{"formula": "YHf2Rh3", "sg": "P4/mmm", "xc": "PBEsol", "bulk modulus K [GPa]": 150}
{"formula": "IrNi2Sb6", "sg": "P-31m", "xc": "MACE-MPA-0 (machine-learned potential)", "bulk modulus K [GPa]": 99}